Computed values

compound	system	functional	remark	result
N/Rh(111) with 4.0 N atoms nm⁻² adsorbed on the originally clean surface	reaction 1/2 N2(g) → N(surface), 0.75 nm² surface cell	rev-vdW-DF2//r2SCAN+rVV10	r2SCAN+rVV10 missed its lab check; its electronic state is in doubt; r2SCAN+rVV10's magnetism here may be an artefact	mean differential reaction energy over the range from zero to this coverage -0.39 eV; average ΔE of reaction over the coverage range from 1.3 per nm² to the present coverage -0.34 eV
N/Al(100) with 18.9 N atoms nm⁻² adsorbed on the originally clean surface	reaction 1/2 N2(g) → N(surface), 1.27 nm² surface cell	r2SCAN+rVV10	this method missed its lab check; a rebuilt layer, which a real surface needn't reach	mean differential reaction energy over the range from zero to this coverage -2.44 eV; average ΔE of reaction over the coverage range from 12.6 per nm² to the present coverage -2.72 eV